compound & theory & remark & result \\
\hline
P4$_3$2$_1$2 ZnP$_2$(001) with a P6$_3$mc AlN(10$\bar{1}$0) overlayer & r2SCAN+rVV10 with HSE06 band edges & - & band offset VBM(AlN) − VBM(ZnP$_2$) -1.71 eV; band offset CBM(AlN) − CBM(ZnP$_2$) 1.81 eV \\
Pnma NdGaO$_3$(100) with a F$\bar{4}$3m AlP(110) overlayer & r2SCAN+rVV10 with HSE06 band edges & 4f levels left out & band offset VBM(AlP) − VBM(NdGaO$_3$) 3.25 eV; band offset CBM(AlP) − CBM(NdGaO$_3$) -0.156 eV \\
Fm-3m RbI(100) on I4/mmm Ba4As2O(001) & r2SCAN+rVV10 with HSE06 band edges & - & band offset VBM(RbI) − VBM(Ba$_4$As$_2$O) -2.22 eV; band offset CBM(RbI) − CBM(Ba$_4$As$_2$O) 1.25 eV \\
P$\bar{3}$m1 La$_2$O$_3$(0001) with a P$\bar{4}$m2 AlInP$_2$(100) [zincblende (110)] overlayer & r2SCAN+rVV10 with HSE06 band edges & - & band offset VBM(AlInP$_2$) − VBM(La$_2$O$_3$) 2.26 eV; band offset CBM(AlInP$_2$) − CBM(La$_2$O$_3$) -0.824 eV \\
F-43m CdS(110) on Pnma CsPbBr3(010), fit 2 & r2SCAN+rVV10 with HSE06 band edges & - & band offset VBM(CdS) − VBM(CsPbBr$_3$) -0.762 eV; band offset CBM(CdS) − CBM(CsPbBr$_3$) -0.319 eV \\
I4$_1$/a BaMoO$_4$(001) with a P$\bar{4}$m2 InGaAs$_2$(001) [zincblende (100)] overlayer & r2SCAN+rVV10 with HSE06 band edges & - & band offset VBM(InGaAs$_2$) − VBM(BaMoO$_4$) 4.59 eV; band offset CBM(InGaAs$_2$) − CBM(BaMoO$_4$) -0.380 eV \\
Fm-3m SrCl2(110) on P63/mmc InSe(0001) & r2SCAN+rVV10 with HSE06 band edges & - & band offset VBM(SrCl$_2$) − VBM(InSe) -1.63 eV; band offset CBM(SrCl$_2$) − CBM(InSe) 3.89 eV \\
Fm-3m Li2S(110) on Fd-3m Ge(110), fit 3 & r2SCAN+rVV10 with HSE06 band edges & - & band offset VBM(Li$_2$S) − VBM(Ge) -3.22 eV; band offset CBM(Li$_2$S) − CBM(Ge) 0.430 eV \\
Fm$\bar{3}$m SrS(100) with a F$\bar{4}$3m CdSe(100) overlayer & r2SCAN+rVV10 with HSE06 band edges & - & band offset VBM(CdSe) − VBM(SrS) 0.661 eV; band offset CBM(CdSe) − CBM(SrS) -1.36 eV \\
I4/mmm La$_2$O$_2$Te(103) with an Imma Zn$_2$SnO$_4$(100) [spinel (110)] overlayer & r2SCAN+rVV10 with HSE06 band edges & - & band offset VBM(Zn$_2$SnO$_4$) − VBM(La$_2$O$_2$Te) -2.67 eV; band offset CBM(Zn$_2$SnO$_4$) − CBM(La$_2$O$_2$Te) -2.47 eV \\
I4$_1$/amd ZrSiO$_4$(100) with a F$\bar{4}$3m BAs(111)B overlayer & r2SCAN+rVV10 with HSE06 band edges & - & band offset VBM(BAs) − VBM(ZrSiO$_4$) 4.89 eV; band offset CBM(BAs) − CBM(ZrSiO$_4$) 0.154 eV \\
P63mc InN(10-10) on R-3c InF3(01-12) & r2SCAN+rVV10 with HSE06 band edges & - & band offset VBM(InN) − VBM(InF$_3$) 4.35 eV; band offset CBM(InN) − CBM(InF$_3$) -1.40 eV \\
P2$_1$2$_1$2$_1$ Rb$_2$S$_5$(001) with a Fm$\bar{3}$m RbBr(100) overlayer & r2SCAN+rVV10 with HSE06 band edges & - & band offset VBM(RbBr) − VBM(Rb$_2$S$_5$) -1.33 eV; band offset CBM(RbBr) − CBM(Rb$_2$S$_5$) 1.27 eV \\
Fm$\bar{3}$m MnSe(100) with an I4$_1$/a BaMoO$_4$(001) overlayer & r2SCAN+rVV10 with HSE06 band edges & - & band offset VBM(BaMoO$_4$) − VBM(MnSe) -4.14 eV; band offset CBM(BaMoO$_4$) − CBM(MnSe) -0.810 eV \\
Fm$\bar{3}$m SrSe(100) with a Fm$\bar{3}$m SrS(100) overlayer & r2SCAN+rVV10 with HSE06 band edges & - & band offset VBM(SrS) − VBM(SrSe) -0.781 eV; band offset CBM(SrS) − CBM(SrSe) -0.304 eV \\
F$\bar{4}$3m SiC(110) with a Fm$\bar{3}$m NaI(100) overlayer & r2SCAN+rVV10 with HSE06 band edges & - & band offset VBM(NaI) − VBM(SiC) -0.947 eV; band offset CBM(NaI) − CBM(SiC) 1.30 eV \\
Pna2$_1$ MgSiN$_2$(120) with a Pnma Mg$_2$SiO$_4$(100) overlayer & r2SCAN+rVV10 with HSE06 band edges & - & band offset VBM(Mg$_2$SiO$_4$) − VBM(MgSiN$_2$) -2.08 eV; band offset CBM(Mg$_2$SiO$_4$) − CBM(MgSiN$_2$) -0.889 eV \\
F-43m GaAs(110) on Immm Na2PtO2(001) & r2SCAN+rVV10 with HSE06 band edges & - & band offset VBM(GaAs) − VBM(Na$_2$PtO$_2$) -0.372 eV; band offset CBM(GaAs) − CBM(Na$_2$PtO$_2$) -2.25 eV \\
P4/nmm LaCuOSe(102) with a Fm$\bar{3}$m NaBr(100) overlayer & r2SCAN+rVV10 with HSE06 band edges & - & band offset VBM(NaBr) − VBM(LaCuOSe) -2.87 eV; band offset CBM(NaBr) − CBM(LaCuOSe) -0.153 eV \\
P4/nmm PrOI(001) on P63/mmc CuAlO2(10-10) & r2SCAN+rVV10 with HSE06 band edges & 4f levels left out & band offset VBM(PrOI) − VBM(CuAlO$_2$) -0.637 eV; band offset CBM(PrOI) − CBM(CuAlO$_2$) 0.181 eV \\
F$\bar{4}$3m CdTe(100) with an I4/mmm Ba$_2$SnO$_4$(001) overlayer & r2SCAN+rVV10 with HSE06 band edges & - & band offset VBM(Ba$_2$SnO$_4$) − VBM(CdTe) -1.70 eV; band offset CBM(Ba$_2$SnO$_4$) − CBM(CdTe) 1.43 eV \\
F$\bar{4}$3m GaAs(110) with a Fm$\bar{3}$m NaF(100) overlayer & r2SCAN+rVV10 with HSE06 band edges & - & band offset VBM(NaF) − VBM(GaAs) -4.95 eV; band offset CBM(NaF) − CBM(GaAs) 2.58 eV \\
F-43m CdTe(110) on F-43m Li2AgSb(110) & r2SCAN+rVV10 with HSE06 band edges & - & band offset VBM(CdTe) − VBM(Li$_2$AgSb) -1.74 eV; band offset CBM(CdTe) − CBM(Li$_2$AgSb) -1.12 eV \\
C2/c LaNbO$_4$(22$\bar{1}$) with a R$\bar{3}$m RbHoO$_2$(10$\bar{1}$4) overlayer & r2SCAN+rVV10 with HSE06 band edges & 4f levels left out & band offset VBM(RbHoO$_2$) − VBM(LaNbO$_4$) 0.370 eV; band offset CBM(RbHoO$_2$) − CBM(LaNbO$_4$) 0.173 eV \\